- Zr3Pd4 (R-3), Zn on the Pd site (site 2 of 3), site fraction 1/16: rev-vdW-DF2 DOS within ~0.4 eV of E_F 0.803 states/eV per atom
- ZrNbGa (P4/nmm): r2SCAN+D3(BJ)-ATM+SOC DOS within ~0.4 eV of E_F 0.758 states/eV per atom
- Sr3Mn2O7 (I4/mmm), neutral Sr vacancy (9-fold site), periodic cell with 48 atoms: PBEsol (remark: not the ground state) DOS within ~0.4 eV of E_F 0.477 states/eV per atom, spin polarization ratio near the Fermi energy 83.66 %, total magnetization of the cell 22 Bohr magnetons, maximum local spin moment 2.250 Bohr magnetons
- Rh4CuNiAl6 (C2/m): HSE06 (remark: doubtful: the cells may differ in a second way, such as a distortion that only some of them made, so their differences needn't come from the stated change) DOS within ~0.4 eV of E_F 0.254 states/eV per atom
- W2CoPt (I4/mmm): r2SCAN+rVV10 DOS within ~0.4 eV of E_F 0.652 states/eV per atom
- Nb8CN3 (P-3m1): HSE12s DOS within ~0.4 eV of E_F 0.358 states/eV per atom
- Mo3Ir2Ni (Amm2): HSE06 DOS within ~0.4 eV of E_F 0.646 states/eV per atom
- Sr2Au (I4/mcm), Cu substituting for Au, 1 in 8: r2SCAN DOS within ~0.4 eV of E_F 0.749 states/eV per atom
- NiIn6Bi2 (P31m), neutral native Bi interstitial, periodic cell with 27 atoms: AM05 (remark: doubtful: the cell, or its vacuum, may be too small for this result) DOS within ~0.4 eV of E_F 0.453 states/eV per atom
- Mg2Pd3Sn3 (P6_3/mcm): AM05 DOS within ~0.4 eV of E_F 0.339 states/eV per atom
- ScNi2P2 (P-3m1), Ta on the Sc site, site fraction 1/6: r2SCAN+SOC DOS within ~0.4 eV of E_F 0.669 states/eV per atom
- Y2Nb2C3 (P-1), neutral native Nb interstitial, periodic cell with 35 atoms: r2SCAN+D3(BJ) DOS within ~0.4 eV of E_F 0.429 states/eV per atom
- Mo4MgAl19 (P1), middle pair: PBEsol DOS within ~0.4 eV of E_F 0.242 states/eV per atom
- CaAgZn4 (F-43m): r2SCAN DOS within ~0.4 eV of E_F 0.379 states/eV per atom
- TiNbZn2 (P4/mmm), neutral Nb vacancy, periodic cell with 32 atoms: r2SCAN+SOC DOS within ~0.4 eV of E_F 0.706 states/eV per atom
- MnCo2Al (Fm-3m), Pb on the Mn site, dopant: Pb, 12.5%: r2SCAN DOS within ~0.4 eV of E_F 0.673 states/eV per atom, spin polarization ratio near the Fermi energy 8.29 %, total magnetization of the cell 33.25 Bohr magnetons, maximum local spin moment 3.117 Bohr magnetons